First-principles data

1. Nb2WMo4 (Fmm2), (100)-oriented surface, 7.9 Å thick film: r²SCAN electron work function 3.89 eV
2. Mg4Ag5Bi (P4/mmm), (110)-oriented surface, 9.5 Å thick film: HLE17 electron work function 4.36 eV
3. Ta5Ru (Cmmm), (010)-oriented surface, 6.8 Å thick film: DFT-LDA electron work function 4.68 eV
4. Ir4Rh (I4/m), (110)-oriented surface, 12.8 Å thick film: r2SCAN+SOC electron work function 5.05 eV
5. Ba2Cu3O5 (Cmmm), (100)-oriented surface, 4.0 Å thick film: HSE electron work function 3.93 eV
6. TiCoNiZn (F-43m), (110)-oriented surface, 8.1 Å thick film: HISS electron work function 4.43 eV
7. TaAlB (Cmcm), (100)-oriented surface, 6.6 Å thick film: r²SCAN electron work function 4.55 eV
8. TiMo2, (110) film, ~11 Å thick: r²SCAN electron work function 4.55 eV
9. SrMg2Rh2 (P4/mbm), (100)-oriented surface, 3.9 Å thick film: r²SCAN (remark: doubtful) electron work function 3.07 eV
10. Ti2WB2, (100) film, about 9 Å thick (on the ordered crystal's own axes), with Zr for the outermost Ti: HSE electron work function 3.38 eV
11. Ir4PtAl5 (P4/mmm), (110)-oriented surface, 8.3 Å thick film: HSE electron work function 5.09 eV
12. CaCu2Si (R-3m), (10-10) surface, 4.7 Å film: HSE electron work function 2.98 eV
13. K2NiF4-type potassium tetrafluorocobaltate(II), (001)-oriented surface, 19.6 Å thick film: DFT-LDA electron work function 2.81 eV
14. Y3NiAl3Ge2 (P-62m), (10-10) surface, 17.9 Å film: HSE electron work function 3.01 eV
15. TiTaGe (I4/mmm), (001)-oriented surface, 7.1 Å thick film: MGGAC electron work function 3.69 eV
16. Sc3AgIn2 (P-3m1), (10-10) surface, 4.3 Å film: HSE electron work function 3.53 eV